ScGe2SbTe5 (P3m1, trigonal), substitutional In impurity at the Ge site (InGe) (site 2 of 2), 1 in 8 by r2SCAN meta-GGA (remark: doubtful: it includes the strain energy of another functional's geometry) → substitutional energy -0.5 eV
L10 NiCu, substitutional Au impurity at the Cu site (AuCu), 1 in 16 by DFT (PBEsol) → substitutional energy 0.2 eV
Ga2BP3 (Cc, monoclinic), substitutional S impurity at the P site (SP) (site 2 of 3), 1 in 18 by DFT-LDA (remark: doubtful) → substitutional energy 0.3 eV
YCoGa5 (P4/mmm, tetragonal), substitutional Sr impurity at the Y site (SrY), 1 in 4 by DFT (PBEsol) (remark: doubtful: it includes the strain energy of another functional's geometry) → substitutional energy 1.4 eV
TaW2MoS8 (P-6m2), As substituting for S (site 4 of 4), 1 in 24 by PBE+D3(BJ) → substitutional energy 2.4 eV
Ac2O2BrCl (P4mm, tetragonal), substitutional S impurity at the Cl site (SCl), 1 in 4 by r2SCAN meta-GGA → substitutional energy 3.0 eV
MoSSe (Cm, monoclinic), substitutional I impurity at the S site (IS) (site 4 of 4), 1 in 8 by rev-vdW-DF2 (remark: doubtful: it includes the strain energy of another functional's geometry) → substitutional energy 2.0 eV
Sc5AlN6 (P2/m, monoclinic), substitutional Se impurity at the N site (SeN) (site 3 of 4), 1 in 12 by DFT (PBEsol) → substitutional energy 3.4 eV
HfSSe (P3m1), Ta substituting for Hf, 1 in 9 by DFT (PBE) (remark: doubtful: it includes the strain energy of another functional's geometry) → substitutional energy 2.1 eV
Sn2STe (R-3m), Cu substituting for Sn, 1 in 14 by DFT (PBEsol) → substitutional energy 1.0 eV
HfTaC2 (R-3m, rhombohedral), substitutional B impurity at the C site (BC), 1 in 14 by r²SCAN+D3(BJ)-ATM → substitutional energy 0.6 eV
In3GaN4 (P3m1, trigonal), substitutional C impurity at the N site (CN) (site 2 of 4), 1 in 16 by DFT-LDA (remark: doubtful: it includes the strain energy of another functional's geometry) → substitutional energy 3.5 eV